{"formula": "BaWS4", "sg": "I41/acd", "xc": "r2SCAN+rVV10", "bulk modulus [GPa]": 23}
{"formula": "B-O5Ta2", "xc": "HSE06", "energy of formation [eV per atom]": -2.9, "experimental value": "O5Ta2 (phase not stated): formation enthalpy -2100 kJ/mol (298 K)"}
{"formula": "hexagonal AcH9Ho2O9", "sg": "P6_3/m, #176", "xc": "HSE06", "remark": "4f moments left out", "net moment [μB per atom]": 0.0}
{"formula": "orthorhombic CoHPO3·H2O", "sg": "Pnma, #62", "xc": "r2SCAN+U+rVV10", "net moment [μB per atom]": 0.0}
{"formula": "TiMoAl6", "sg": "Cmmm", "xc": "r2SCAN", "volume [Å³ per atom]": 15}
{"formula": "Fe3As2", "sg": "C2/m", "xc": "r2SCAN", "density [g/cm³]": 7.65, "cohesive energy [eV/atom]": 3.97, "states at Fermi level [per eV per atom]": 0.442}
{"formula": "triclinic Ag4Br4Ge3H12I8P4Sn", "sg": "P1, #1", "xc": "a search for surface states (r2SCAN)", "remark": "a learned potential puts a cut that couldn't be used 0.07 J/m² lower", "computed reach of empty surface states into the gap [eV]": 0.14}
{"formula": "Ru2GaAlSi", "sg": "I4mm", "xc": "r2SCAN", "bulk modulus [GPa]": 212}
{"formula": "CsRbBa3Mo3Re2O20", "sg": "C2", "xc": "r2SCAN", "share of the equilibrium shape on its main form of face [%]": 72}
{"formula": "hexagonal Bi3Ca3Zr2", "sg": "P6_3/mcm, #193", "xc": "r2SCAN+rVV10", "net moment [μB per atom]": 0.0}
{"formula": "cubic IrNi6Sb", "sg": "Fm-3m, #225", "xc": "r2SCAN", "energy of formation [eV per atom]": 0.0}
{"formula": "trigonal ClGaS", "sg": "P3c1, #158", "xc": "r2SCAN+D4", "density [g/cm³]": 3.13, "energy above competing phases [meV/atom]": 10}